Computed values

Calculations on Ta2V3Co (No. 166) with PET-OMat-S (machine-learned potential) yield a V/N of 14.5 Å³ per atom.